First-principles data

Calculations on WZr2S3Se3 (P3m1) with DFT-LDA (remark: doubtful: it includes the strain energy of another functional's geometry) yield a formation energy of -1.1 eV/atom.